Simulation summary

| crystal | space group | system | method | remark | result |
|---|---|---|---|---|---|
| ZrAuAl5 | P4/mmm | - | DFT-PBEsol | - | average DOS within approximately ±0.2 eV of the Fermi level 0.439 states/eV per atom |
| ordered NbAs<sub>0.25</sub>P<sub>0.75</sub> | Pmm2, no. 25 | biaxially strained by -4.5% in the (001) plane, cell otherwise fixed | DFT (LDA) | - | average DOS within approximately ±0.2 eV of the Fermi level 0.200 states/eV per atom |
| Nb<sub>6</sub>Cr | C2/m, no. 12 | - | r2SCAN+rVV10 | - | average DOS within approximately ±0.2 eV of the Fermi level 1.202 states/eV per atom |
| Na<sub>3</sub>AgTe | P6<sub>3</sub>/m, no. 176 | - | DFT-PBEsol | doubtful | average DOS within approximately ±0.2 eV of the Fermi level 0.209 states/eV per atom |
| Pt<sub>2</sub>Ga<sub>2</sub>Al | P-3m1, no. 164 | at the lattice parameters of Ni<sub>2</sub>Ga<sub>2</sub>Al | DFT-HSE06 | - | average DOS within approximately ±0.2 eV of the Fermi level 0.136 states/eV per atom |
| In2SiS | R-3m | - | DFT-r2SCAN | - | average DOS within approximately ±0.2 eV of the Fermi level 0.385 states/eV per atom; Fermi velocity averaged over the Fermi surface 8.150 10⁵ m/s |
| TiNiSi<sub>4</sub> | R-3m, no. 166 | - | DFT-PBEsol | - | average DOS within approximately ±0.2 eV of the Fermi level 0.354 states/eV per atom; arithmetic mean of the Voigt and Reuss shear moduli 80.80 GPa; polycrystalline Young's modulus (Hill) 203.7 GPa; C11 229.5 GPa; C12 112.0 GPa; C13 73.46 GPa |
| Mn<sub>3</sub>Ni | Pm-3m, no. 221 | - | DFT-HSE06 | doubtful: a missing or small moment may come from starting with too little spin, or none | average DOS within approximately ±0.2 eV of the Fermi level 0.589 states/eV per atom |
| BaGa<sub>2</sub>Si<sub>2</sub> | P-3m1, no. 164 | - | DFT-r2SCAN | - | average DOS within approximately ±0.2 eV of the Fermi level 0.181 states/eV per atom; direction-averaged Drude plasma frequency 2.469 eV; Drude ħω_p (ab-plane component) 2.696 eV; c-axis unscreened plasma energy 1.935 eV; ρ × λ (directional average) 49.62 10⁻¹⁶ Ω m²; ab-plane ρ × λ 44.08 10⁻¹⁶ Ω m² |
| V2CGe | P63/mmc | - | DFT-r2SCAN | - | average DOS within approximately ±0.2 eV of the Fermi level 0.605 states/eV per atom |
| V<sub>5</sub>Ge | Cmmm, no. 65 | - | mBEEF | - | average DOS within approximately ±0.2 eV of the Fermi level 0.857 states/eV per atom |
| Hf<sub>2</sub>VC | P6<sub>3</sub>/mmc, no. 194 | - | DFT-PBEsol | - | average DOS within approximately ±0.2 eV of the Fermi level 0.999 states/eV per atom; spin polarization near the Fermi level 33.79 %; arithmetic mean of the Voigt and Reuss shear moduli 52.39 GPa; polycrystalline Young's modulus (Hill) 140.2 GPa; C11 243.1 GPa; C12 129.2 GPa |
| MnGa | P2<sub>1</sub>3, no. 198 | at the lattice parameters of MnSi | DFT-PBEsol | - | average DOS within approximately ±0.2 eV of the Fermi level 0.833 states/eV per atom; spin polarization near the Fermi level -2.60 %; maximum spin magnetic moment on a single atom 1.413 Bohr magnetons |
| Co<sub>2</sub>N | Pnnm, no. 58 | - | r2SCAN+SOC | - | average DOS within approximately ±0.2 eV of the Fermi level 0.806 states/eV per atom |
| Ti<sub>2</sub>PdTe<sub>3</sub>Se<sub>3</sub> | R3, no. 146 | at the lattice parameters of PdPt<sub>2</sub>Te<sub>3</sub>Se<sub>3</sub> | DFT-HSE06 | - | average DOS within approximately ±0.2 eV of the Fermi level 0.413 states/eV per atom |
| Ga4Bi3As | R3m | - | rev-vdW-DF2 | - | average DOS within approximately ±0.2 eV of the Fermi level 0.110 states/eV per atom |